harmonic transition-state theory on rev-vdW-DF2 gives the reaction RuCl2(CO)3* → RuCl(CO)3* + Cl* on Ru(0001) (remark: this method missed its lab check on barriers; a ligand is bound by another atom than usual; it probably has a faster way to split; further bonds break past the saddle) a log10 of the site-normalized backward rate constant in s⁻¹ at unit coverages, 300 °C of 5.7.

harmonic transition-state theory on r²SCAN+rVV10//rev-vdW-DF2 predicts that the reaction Ir(EtCp)(cod)* + O* → Ir(cyclo[C(CHCH3)CHCHCHCH])(cod)* + OH* on Ir(111) (cod: 1,5-cyclooctadiene) (remark: the same calculation in rev-vdW-DF2 missed its lab check on barriers; an adsorbate's ring lies on the surface, and has nearly left its metal) has a log10 of the site-normalized backward rate constant in s⁻¹ at unit coverages, 300 °C of -22.7.